Computed values

When La3Ge4Br (P-4m2) is calculated with r2SCAN+rVV10, the formation energy is -1.1 eV/atom. We ran r²SCAN on Cu6Hg3Sb4S12 (R3) and found that its formation energy is -0.3 eV/atom. We ran HSE06+D3 on NaZnSb (#62) and found that its formation energy is -0.4 eV/atom. We ran r2SCAN+rVV10 on Li5Pt4Bi4 (#215) and found that its formation energy is -0.5 eV/atom. When Pd2CdZn (#65) is calculated with r²SCAN, the formation energy is -0.5 eV/atom. We ran r²SCAN on Na2S2 (#71) and found that its formation energy is -1.0 eV/atom. In the lab, NaS (P-62m) shows a formation enthalpy of -201.3 kJ/mol (298 K). When HfBe (#63) is calculated with r²SCAN, the formation energy is -0.1 eV/atom. When CaTe2Br (#63) is calculated with LDA, the formation energy is -1.2 eV/atom.